Calculated properties

- tetragonal LaRhPdSbAs [P4/nmm]: HSE06 hybrid DFT density of states within about 0.2 eV of the Fermi level 0.303 states/eV per atom
- Y2AgSe [Cmcm], (110) surface, 3.9 Å film: GGA-PBEsol density of states within about 0.2 eV of the Fermi level 1.085 states/eV per atom
- tetragonal MnFe2CoNi2 [P4/mmm]: r2SCAN meta-GGA density of states within about 0.2 eV of the Fermi level 0.603 states/eV per atom, spin polarisation near the Fermi level -45.39 %, largest spin moment on one atom 3.386 μB
- monoclinic Sn5Te6(110) slab [C2/m], 18.6 Å slab: WC density of states within about 0.2 eV of the Fermi level 0.556 states/eV per atom